Simulation summary

Crystal & Case & Functional & Remark & Binding energy versus interstitial H 5.5 Å into amorphous La2O3, positive if bound, p-type limit with E_F at the a-La2O3 VBM [eV] & E_b (positive if bound) vs. interstitial H 5.5 Å into amorphous La2O3, E_F at mid-gap of amorphous La2O3 [eV] \\
\hline
O vacancy with added H near the amorphous La2O3/amorphous SiO2 interface & 3.1 Å from interface 1 on the amorphous La2O3 side & HSE & one site in one model; a lower structure may be missing; the passivant doesn't stay bonded at the defect; includes a wider rearrangement of the stack; not checked against measurements & -0.16 & 0.10 \\